Calculated properties

Task: estimate the DFT-r2SCAN result for Sc3ZrRh (C2/m) (remark: metallic, and in good metals electrons carry most of the heat).
Answer: bulk-to-shear modulus ratio 2.12, longitudinal wave velocity 5.01 km s⁻¹, S-wave velocity VS 2.70 km s⁻¹, vm 3.01 km s⁻¹, Debye temperature TD 325 K and glass limit of κ_lat 0.76 W m-1 K-1

Q: What does DFT-r2SCAN give for YCrB4 (Pbam)?
A: The single-crystal elastic constant C11 is 516 GPa, the single-crystal elastic constant C12 is 64.1 GPa, the single-crystal elastic constant C13 is 68.3 GPa, the single-crystal elastic constant C22 is 513 GPa, the single-crystal elastic constant C23 is 73.5 GPa and the single-crystal elastic constant C33 is 401 GPa.